Calculated properties

compound & space group & case & method & remark & Q (V_C mechanism, equilibrium, Mo-rich, from the most stable site) [eV] & Q (V_C mechanism, equilibrium, C-rich, from the most stable site) [eV] \\
\hline
molybdenum monocarbide & P-6m2, no. 187 & solute Ag atoms, rich limits from the elemental reference phases or the onset of spontaneous vacancy formation, neglecting secondary compound phases & optB86b-vdW on r2SCAN geometries & the same calculation in r2SCAN missed its lab check; this route is in doubt & 6.89 & 8.24 \\